Computed values

compound  space group  system  method  formation energy from the elements [eV atom⁻¹]  experiment
Sr3Tl2I2  I4/mmm  -  r2SCAN+rVV10  -1.07  -
Na4IrGe  P4/nmm  -  r2SCAN  -0.19  -
LiSnF3  R3m  -  rev-vdW-DF2  -2.64  -
NaSiP  R3m  -  PBE  -0.27  -
KIn2Sn2  I4/mmm  -  r2SCAN  -0.21  -
Mn3B4  Immm  -  r2SCAN  -0.39  formation enthalpy = -236.4 kJ/mol (orthorhombic, 298 K)
MgAl2Sb2Se4  P-3m1  -  optB86b-vdW  -0.73  -
InSBr  Pmmn  -  r2SCAN+rVV10  -0.87  -
Sb2SeCl  R-3m  -  r2SCAN+rVV10  -0.44  -
SnMoO4  I4_1/a  -  r2SCAN+rVV10  -1.88  -
V3IrBe4  Im-3m  -  r2SCAN  -0.08  -
TiTaB2  P-1  NM calculation  r2SCAN  -0.92  -
Ba2AlNbO6 (barium aluminum niobate)  Fm-3m  -  r2SCAN  -3.23  -
NaAgSc2S4  C2/m  -  r2SCAN  -1.71  -
LuOI (lutetium oxide iodide)  P4/nmm  -  r2SCAN  -2.90  -
Mg6GaPb2  P-62m  -  r2SCAN  -0.14  -
YbCoC2  Amm2  -  r2SCAN  -0.28  -
NaPtSb  F-43m  -  r2SCAN  -0.40  -
CaBeB2O5  I-4  -  r2SCAN  -2.70  -
Hg3In2Te5Br2  Imm2  -  r2SCAN+rVV10  -0.40  -
ZrCl2 (zirconium(II) chloride)  C2/m  -  r2SCAN+rVV10  -1.99  ZrCl2 (phase not stated): formation enthalpy = -120 kcal/mol (single crystal, 298.15 K)
LiMg2Zn2P3  Cm  -  r2SCAN  -0.59  -
Cd2OCl2  Fddd  -  r2SCAN+rVV10  -1.31  -
BaCuGa3  I4mm  -  r2SCAN+rVV10  -0.40  -